Simulation summary

| formula | method | remark | result |
|---|---|---|---|
| C2/m BaBiO3(111) on F-43m SiC(110) | r2SCAN+rVV10 | - | work of separation 2.37 J/m²; shortest distance across 1.63 Å; interface dipole -0.99 eV |
| film of orthorhombic LaScO3(100) on tetragonal IrO2(100) | r2SCAN+rVV10 | an idealized interface; this method failed its lab check | inverse interface capacitance with relaxed ions 0.8 m²/F; added equivalent oxide thickness with relaxed ions 0.3 Å |
| film of tetragonal BaNb7O9(001) on orthorhombic BaTiO3(100) | r2SCAN+rVV10 | - | shortest distance across 1.97 Å; interface dipole -2.84 eV |
| film of cubic ScSb(100) on orthorhombic BaGeO3(001) | r2SCAN+rVV10 | - | shortest distance across 2.11 Å; interface dipole 2.55 eV |
| AlGaN2(10-10) covered by TaAl3 | r2SCAN | - | interface energy 1.67 J/m² |
| monoclinic Ta2O5(110) deposited on tetragonal BaO2(001) | r2SCAN+rVV10 with HSE06 band edges | - | valence offset (film less substrate) -0.45 eV; conduction offset (film less substrate) 0.38 eV |
| AlGaN2(000-1) covered by HfGe2 | r2SCAN with HSE06 band edges | this method failed its lab check | electron barrier 2.09 eV; hole barrier 2.09 eV |
| crystalline NbWC2/a-ZrO2, interfacial oxygen 2 nm⁻² | r2SCAN with HSE06 band edges | a learned potential made the glass; doubtful | hole barrier 3.028 eV |
| film of hexagonal Si3N4(10-10) on cubic AlAs(110) | r2SCAN+rVV10 | - | work of separation 1.76 J/m²; shortest distance across 1.85 Å; interface dipole 1.75 eV |
| tetragonal AlInAs2(100) [zincblende (110)] deposited on cubic GaSb(110) | r2SCAN+rVV10 with HSE06 band edges | not checked against measurements | valence offset (film less substrate) -0.91 eV; conduction offset (film less substrate) -0.13 eV |
| LiYF4(112) (scheelite type) with a Pd(111) overlayer | r2SCAN+rVV10 with HSE06 band edges | - | electron barrier 4.74 eV |
| Li2O(111) (antifluorite type) with a Rh(111) overlayer | r2SCAN+rVV10 | - | spacing 2.43 Å |
| monoclinic As2Se3(010) deposited on tetragonal ZnSnSb2(110) | r2SCAN+rVV10 with HSE06 band edges | - | valence offset (film less substrate) -0.93 eV; conduction offset (film less substrate) 0.67 eV |
| BaSO4(100) (baryte type) with a Cu(001) overlayer | r2SCAN+rVV10 | this method failed a lab check: a work of adhesion's change between two substrates | work of separation 0.52 J/m²; work of adhesion (at most twice the metal's surface energy) 0.52 J/m²; contact angle 138 degrees |
| P63/mmc C(0001) on C2/c Cu6Sn5(110) | r2SCAN+rVV10 | - | work of separation 0.39 J/m²; shortest distance across 2.35 Å; contact potential -0.01 eV |
| film of hexagonal MoS2(0001) on orthorhombic PbZrO3(100) | r2SCAN+rVV10 | - | work of separation 0.30 J/m²; shortest distance across 2.85 Å; interface dipole -0.10 eV |
| Pnma TiSi(001) on P-4m2 InGaP2(100) [zincblende (110)] | r2SCAN+rVV10 | this method failed a lab check: work of separation | work of separation 1.46 J/m² |
| Tl in the Al matrix (T = 450 K) | r2SCAN | - | free energy of segregation to grain boundaries -0.780 eV; segregation energy at the deepest site -1.064 eV; volume added per dissolved atom 13.049 Å³ |
| R-3m CuRhO2(10-14) on F-43m BAs(110) | r2SCAN+rVV10 with HSE06 band edges | - | valence offset (film less substrate) -0.63 eV; conduction offset (film less substrate) -0.10 eV |
| largely disordered LuMo on amorphous Al2O3 with 7 O/nm² between them | r2SCAN | a learned potential made the glass | work function of the parted electrode 3.323 eV |
| tetragonal CuGaSe2(110) deposited on tetragonal CuInS2(110) | HSE06 | this method missed its lab check | conduction offset (film less substrate) 0.42 eV |
| MgSSe (50% Se)/HgZnSe (25% Hg) heterojunction on a (001) GaAs substrate | HSE06 with spin–orbit coupling | - | electron barrier from the first layer into the second -1.112 eV; hole barrier from the first layer into the second -1.233 eV; calculated first layer's gap 3.804 eV; calculated second layer's gap 1.459 eV |
| film of hexagonal Zr5Ge3(10-10) on orthorhombic Sb2Se3(100) | r2SCAN+rVV10 | this method failed a lab check: work of separation | work of separation 2.79 J/m² |
| cubic ZnCr2O4(100) deposited on tetragonal Ba2CaWO6(001) | r2SCAN+rVV10 with HSE06 band edges | - | valence offset (film less substrate) -0.13 eV; conduction offset (film less substrate) -0.12 eV |